Crystal; Symmetry; Case; Theory; Surface energy σ [J m-2]
Ga2Nb2TaC2; P63/mmc; (0001) surface plane; r2SCAN; 1.54
K2Pb2O3; I213; (100) surface; r2SCAN; 0.47